Simulation summary

When rock-salt NbC (space group Fm-3m) (+1% biaxial strain in the (001) plane) is calculated with MEAM (force field), the energy relative to the unstrained cell is 4.149 meV/atom and the mean in-plane stress, positive in tension is 5.491 GPa.
When zinc-blende BeS (space group F-43m) (-0.5% uniaxial strain along [110]) is calculated with rSCAN, the energy relative to the unstrained cell is 0.261 meV/atom and the uniaxial stress, positive in tension is -0.893 GPa.
When MgZnSe2 (space group R-3m) (+1% biaxial strain in the (0001) plane) is calculated with PBE, the energy relative to the unstrained cell is 1.569 meV/atom and the mean in-plane stress, positive in tension is 1.323 GPa.
We ran MEAM (force field) on bcc Li ((001) plane strained biaxially by +0.8%) and found that its energy relative to the unstrained cell is 0.573 meV/atom and its mean in-plane stress, positive in tension is 0.311 GPa.
We ran MEAM (force field) on fcc Ir (applied [001]–[110] shear of +1.8%) and found that its energy relative to the unstrained cell is 3.857 meV/atom and its shear stress is 4.851 GPa.
When B3N2As (space group I-4m2) (-2% uniaxial strain along [100]) is calculated with PBEsol, the energy relative to the unstrained cell is 5.727 meV/atom and the uniaxial stress, positive in tension is -11.27 GPa.
We ran SevenNet-l3i5 (machine-learned potential) on BN (space group No. 216) ((001) plane strained biaxially by +1%) and found that its energy relative to the unstrained cell is 2.601 meV/atom and its mean in-plane stress, positive in tension is 6.961 GPa.
When L12 TiPd3 (space group Pm-3m) (+0.8% uniaxial strain along [001]) is calculated with SevenNet-0 (machine-learned potential), the energy relative to the unstrained cell is 0.300 meV/atom and the uniaxial stress, positive in tension is 0.795 GPa.